DFT results

When a Re contact on c-BN(001) is calculated with r2SCAN meta-GGA, the interface energy per unit area is 4.52 J m-2.